Q: What does r2SCAN+rVV10//rev-vdW-DF2 give for MoCp(CO)2(NO) adsorbed on Mo(110) precovered with 4.6 O per nm² (1.75 nm² cell) (remark: the same calculation in rev-vdW-DF2 missed its lab check on clean surfaces; an adsorbed state may be short-lived; it may split as it lands)?
A: The change in adsorption energy from the clean surface (positive if weaker) is 0.13 eV.

Task: estimate the RPBE//rev-vdW-DF2 result for Ir(C2H4)2(acac) adsorbed on Ir(211) precovered with 1.6 acac per nm² (1.82 nm² cell, acac: acetylacetonate) (remark: the same calculation in rev-vdW-DF2 missed its lab check on clean surfaces; it may split as it lands; the layer has a lower arrangement that the search missed; the search may have missed a lower arrangement of the layer).
Answer: change in adsorption energy from the clean surface (positive if weaker) 0.72 eV